DFT results

| Formula | System | Theory | Remark | C_Q (e²qQ/h) of ⁷¹Ga [MHz] |
|---|---|---|---|---|
| amorphous InGaZnO4 of low density (4.75 g/cm³) | Ga atom (bonded to 4 O at 1.83 to 1.88 Å), defect-free, quenched sample 4 | r2SCAN with semicore states | such values missed their lab check; a learned potential made the glass | 16.7 |